Computed values

We ran HSE06 on the B_Ge defect in thortveitite-type Ge2In2O7 (1/6 substitution) and found that its lattice constant a is 6.682 Å, its lattice constant b is 8.685 Å, its c-axis lattice parameter is 4.879 Å, its ⟨d⟩ from the doped site to its 4 NNs is 1.482 Å and its relative change in volume per atom is -3.171 %.

We ran r²SCAN on the Sn_As defect in tetragonal AsCu3S4 in No. 121 (1/4 substitution) and found that its lattice constant a is 5.280 Å, its c-axis lattice parameter is 10.56 Å, its ⟨d⟩ from the doped site to its 4 NNs is 2.413 Å and its relative change in volume per atom is 1.550 %.

When a (101) thin film of FePdPt4 (thickness ≈ 11 Å) is calculated with PBEsol, the lattice constant a is 2.723 Å, the lattice constant b is 11.96 Å, the average nearest-neighbor distance ⟨dNN⟩ is 2.617 Å and the separation of the outermost nuclei along the surface normal is 9.477 Å.

We ran r²SCAN on the Ta_Ti defect in tetragonal Co2HfIr2TiZn2 in No. 115 (1/4 substitution) and found that its lattice constant a is 4.264 Å, its c-axis lattice parameter is 6.109 Å, its ⟨d⟩ from the doped site to its 8 NNs is 2.597 Å and its relative change in volume per atom is 0.724 %.

When Cl substituting for S in Li2BaSiSSe3 in Cm (1 in 8) is calculated with HSE06, the lattice constant a is 8.363 Å, the lattice constant b is 9.737 Å, the c-axis lattice parameter is 6.371 Å and the relative change in volume per atom is 0.714 %.

We ran r²SCAN on the Ti_Co defect in cubic CoGaMn2 in No. 216 (doped with 25% titanium) (remark: doubtful) and found that its lattice constant a is 5.960 Å, its ⟨d⟩ from the doped site to its 8 NNs is 2.655 Å and its relative change in volume per atom is 3.429 %.

We ran r²SCAN on Ge substituting for Ga in Au3Ag3Ga in P63/m (1 in 4) and found that its lattice constant a is 7.646 Å, its c-axis lattice parameter is 4.769 Å, its ⟨d⟩ from the doped site to its 12 NNs is 2.892 Å and its relative change in volume per atom is 0.435 %.

We ran HSE06 on orthorhombic O4SiSn in No. 65 and found that its lattice constant a is 6.241 Å, its lattice constant b is 6.414 Å and its c-axis lattice parameter is 2.936 Å.